DFT results

With r2SCAN+rVV10, we obtain for hexagonal 2H-WSe$_{2}$ (P63/mmc) with Se sites 2.08% occupied by Si (6.7×10²⁰ dopants/cm³) (charge-neutral periodic doped supercell of the layered bulk, at the pristine r2SCAN+rVV10 lattice parameters) (remark: not checked against measurements) a mean linear strain ε$_{lin}$ if the fixed-cell constraint were released of 0.027 %, a fractional change in the c lattice constant if the supercell were relaxed of -0.474 %, a basal-plane strain upon cell relaxation of 0.277 %, a solute lattice expansion coefficient (linear strain per solute number density) of 0.40 Å3 and a computed E$_{g}$(strained) − E$_{g}$(unstrained) for the dopant-induced lattice strain alone of -0.025 eV. With r2SCAN+rVV10, we obtain for hexagonal 2H-MoTe$_{2}$ (P63/mmc) with Te sites 2.08% occupied by C (5.4×10²⁰ dopants/cm³) (charge-neutral periodic doped supercell of the layered bulk, at the pristine r2SCAN+rVV10 lattice parameters) (remark: not checked against measurements) a mean linear strain ε$_{lin}$ if the fixed-cell constraint were released of -0.162 %, a fractional change in the c lattice constant if the supercell were relaxed of -0.004 %, a basal-plane strain upon cell relaxation of -0.241 %, a solute lattice expansion coefficient (linear strain per solute number density) of -3.00 Å3 and a computed E$_{g}$(strained) − E$_{g}$(unstrained) for the dopant-induced lattice strain alone of 0.006 eV. With DFT-r2SCAN, we obtain for the P63mc phase of GaN incorporating 1.2×10²¹ Al atoms per cm³ in place of 2.78% of its Ga atoms (periodic charge-neutral doping, pristine r2SCAN lattice constants) (remark: not checked against measurements) a mean linear strain ε$_{lin}$ if the fixed-cell constraint were released of -0.086 %, a fractional change in the c lattice constant if the supercell were relaxed of -0.102 %, a basal-plane strain upon cell relaxation of -0.077 %, a solute lattice expansion coefficient (linear strain per solute number density) of -0.70 Å3 and a computed E$_{g}$(strained) − E$_{g}$(unstrained) for the dopant-induced lattice strain alone of 0.018 eV. With DFT-r2SCAN, we obtain for GaSb (F-43m) with S on 6.25% of the Sb sites (1.1×10²¹ cm⁻³) (periodic array of neutral dopants, at the undoped r2SCAN+rVV10 lattice) (remark: rough, as the carriers share unlike valleys) a mean linear strain ε$_{lin}$ if the fixed-cell constraint were released of -0.275 % and a solute lattice expansion coefficient (linear strain per solute number density) of -2.51 Å3. Calculations on anatase-phase TiO$_{2}$ (space group I41/amd) with 1.56% of the O atoms replaced by F (9.1×10²⁰ cm⁻³) (periodic charge-neutral doping, pristine r2SCAN lattice constants) with DFT-r2SCAN (remark: not checked against measurements) yield a mean linear strain ε$_{lin}$ if the fixed-cell constraint were released of 0.052 %, a fractional change in the c lattice constant if the supercell were relaxed of -0.318 %, a basal-plane strain upon cell relaxation of 0.237 %, a solute lattice expansion coefficient (linear strain per solute number density) of 0.57 Å3 and a computed E$_{g}$(strained) − E$_{g}$(unstrained) for the dopant-induced lattice strain alone of -0.024 eV. Calculations on 2H-MoS$_{2}$ (space group P63/mmc) doped with 2.3×10²¹ cm⁻³ oxygen occupying 6.25% of the sulfur sites (charge-neutral periodic doped supercell of the layered bulk, at the pristine r2SCAN+rVV10 lattice parameters) with r2SCAN+rVV10 (remark: not checked against measurements) yield a mean linear strain ε$_{lin}$ if the fixed-cell constraint were released of -0.552 %, a fractional change in the c lattice constant if the supercell were relaxed of 0.037 %, a basal-plane strain upon cell relaxation of -0.847 %, a solute lattice expansion coefficient (linear strain per solute number density) of -2.39 Å3 and a computed E$_{g}$(strained) − E$_{g}$(unstrained) for the dopant-induced lattice strain alone of 0.017 eV. With DFT-r2SCAN, we obtain for aluminum-doped α-Ga$_{2}$O$_{3}$ (R-3c), 6.25% Ga-site substitution, 2.6×10²¹ cm⁻³ (periodic charge-neutral doping, pristine r2SCAN lattice constants) (remark: not checked against measurements) a mean linear strain ε$_{lin}$ if the fixed-cell constraint were released of -0.263 %, a fractional change in the c lattice constant if the supercell were relaxed of -0.209 %, a basal-plane strain upon cell relaxation of -0.291 %, a solute lattice expansion coefficient (linear strain per solute number density) of -1.02 Å3 and a computed E$_{g}$(strained) − E$_{g}$(unstrained) for the dopant-induced lattice strain alone of 0.090 eV. Calculations on the F-43m AlP host with carbon incorporated at 3.12% of the phosphorus lattice positions (7.6×10²⁰ cm⁻³) (periodic charge-neutral doping, pristine r2SCAN lattice constants) with DFT-r2SCAN (remark: not checked against measurements) yield a mean linear strain ε$_{lin}$ if the fixed-cell constraint were released of -0.533 %, a solute lattice expansion coefficient (linear strain per solute number density) of -7.01 Å3 and a computed E$_{g}$(strained) − E$_{g}$(unstrained) for the dopant-induced lattice strain alone of -0.029 eV. Calculations on substitutionally Br-doped HfS$_{2}$ (P-3m1, 5.56% of S sites, 1.7×10²¹ cm⁻³) (charge-neutral periodic doped supercell of the layered bulk, at the pristine r2SCAN+rVV10 lattice parameters) with r2SCAN+rVV10 (remark: not checked against measurements) yield a mean linear strain ε$_{lin}$ if the fixed-cell constraint were released of 0.315 %, a fractional change in the c lattice constant if the supercell were relaxed of 1.146 %, a basal-plane strain upon cell relaxation of -0.101 %, a solute lattice expansion coefficient (linear strain per solute number density) of 1.90 Å3 and a computed E$_{g}$(strained) − E$_{g}$(unstrained) for the dopant-induced lattice strain alone of 0.045 eV. Calculations on diamond (Fd-3m) with As on 1.56% of the C sites (2.8×10²¹ cm⁻³) (periodic array of neutral dopants, at the undoped r2SCAN lattice) with DFT-r2SCAN yield a mean linear strain ε$_{lin}$ if the fixed-cell constraint were released of 1.121 % and a solute lattice expansion coefficient (linear strain per solute number density) of 4.04 Å3. Calculations on GaAlAs$_{2}$ (P-4m2) doped with carbon to 3.4×10²⁰ cm⁻³ (1.56% of the arsenic sites) (atomically ordered alloy, neutral dopants on a regular lattice, r2SCAN cell of the dopant-free crystal) with DFT-r2SCAN (remark: not checked against measurements) yield a mean linear strain ε$_{lin}$ if the fixed-cell constraint were released of -0.315 %, a fractional change in the c lattice constant if the supercell were relaxed of -0.298 %, a basal-plane strain upon cell relaxation of -0.323 %, a solute lattice expansion coefficient (linear strain per solute number density) of -9.20 Å3 and a computed E$_{g}$(strained) − E$_{g}$(unstrained) for the dopant-induced lattice strain alone of 0.030 eV. With r2SCAN+rVV10, we obtain for HfS$_{2}$ (P-3m1) with Cl replacing 1.04% of the S atoms, i.e. 3.1×10²⁰ Cl atoms per cm³ (charge-neutral periodic doped supercell of the layered bulk, at the pristine r2SCAN+rVV10 lattice parameters) (remark: not checked against measurements) a mean linear strain ε$_{lin}$ if the fixed-cell constraint were released of -0.014 %, a fractional change in the c lattice constant if the supercell were relaxed of 0.087 %, a basal-plane strain upon cell relaxation of -0.064 %, a solute lattice expansion coefficient (linear strain per solute number density) of -0.45 Å3 and a computed E$_{g}$(strained) − E$_{g}$(unstrained) for the dopant-induced lattice strain alone of 0.000 eV.